Crystal; Symmetry; System; Functional; Remark; Result; measured
moganite (silica); -; +0.5% equibiaxial strain in (010); HSE06; -; theoretical energy band gap 7.73 eV; unstrained SiO2 (amorphous): band gap 8.9 eV (approximate)
molybdenum monoarsenide (MoAs); P-6m2; uniaxial [0001] strain of -1%; HSEsol+SOC; -; theoretical energy band gap 0.00 eV; -
KGaSnSeS3; P1; with the lattice vectors of KGaGeSeS3; HSEsol; -; theoretical energy band gap 3.04 eV; -
TiTa3Si2; Fmm2; +1.5% (001) biaxial strain, out-of-plane dimension fixed; HSEsol; -; theoretical energy band gap 0.00 eV; -
Zn5S2SeTe2; Cm; +2% equibiaxial strain in (001); Stillinger-Weber (force field); without LO-TO splitting; highest-frequency Γ mode without LO–TO splitting 422 1/cm; -
PtSnTe3S; P3m1; uniaxial [11-20] strain of -1%; rVV10; -; cell volume per atom 27.0 Å³/atom; -
PtAu2; C2/m; -; CHGNet 0.3.0 (machine-learned potential); -; lowest Γ-point phonon frequency excluding acoustic modes (imaginary reported as negative) 35.37 1/cm; -
InAl3Sb4; P3m1; +2% equibiaxial strain in (11-20); MGGAC; -; theoretical minimum direct band gap 1.522 eV; -
Al2NP; Pmc21; -; mTASK; -; me* 0.27 m_0; -
BeAg2GeTe3Se; P1; -; PET-OMAD-S (machine-learned potential); without LO-TO splitting; highest-frequency Γ mode without LO–TO splitting 464 1/cm; -
La2FeAlO6; I4/m; +1.5% equibiaxial strain in (001); PBEsol; not the ground state; cell volume per atom 11.6 Å³/atom; -
V3Ag4; P6/mmm; -; r2SCAN; -; ΔHf 0.32 eV atom⁻¹; -
ZnScSe2; P4/mmm; -; PBEsol; -; compression modulus 80 GPa; -
CoIrNi4Cu2; I4/mmm; -; LDA; -; theoretical energy band gap 0.00 eV; -
BaZnOSe; P63mc; -; SCAN+rVV10; -; cell volume per atom 22.6 Å³/atom; -
alpha-NaFeO2-type SrHfN2; -; +1% equibiaxial strain in (0001); SCAN; -; "E_strained − E_unstrained 3.221 meV/atom; mean in-plane stress σ∥ (positive = tensile) 3.899 GPa"; -
AgCd2AlSe4; I-42m; -; optB88-vdW; -; cell volume per atom 27.7 Å³/atom; -
SrCoGa; P4/nmm; -; HSE06; -; ΔHf -0.05 eV atom⁻¹; -
fluorine (F); R-3m; P = 4 GPa; vdW-DF-cx; -; cell volume per atom 11.9 Å³/atom; -
Ca3GaO; Pm-3m; -; HSE12s; -; cell volume per atom 22.0 Å³/atom; -
CeSnO4; P4/mmm; -4.5% equibiaxial strain in (001); rVV10+U+SOC; without LO-TO splitting; highest-frequency Γ mode without LO–TO splitting 610 1/cm; -
CsRbPbBrI3; Imm2; -; r2SCAN; -; cell volume per atom 50.5 Å³/atom; -
In3BSbAs3; R3m; -; HSE06; doubtful; theoretical minimum direct band gap 0.348 eV; -
CsRb3Na2P2; P3m1; -; PBEsol; -; "arithmetic mean of the Voigt and Reuss shear moduli 8.39 GPa; Young's modulus E in the Hill approximation 20.94 GPa; Γ-point frequency of the computational cell's topmost phonon branch 171.6 1/cm; E_mix (ref. Rb2NaP and Cs2NaP, both P63/mmc) 3.409 meV/atom; Poisson's ratio νH in the Hill approximation 0.248; polycrystalline longitudinal sound velocity 2.872 km s⁻¹"; -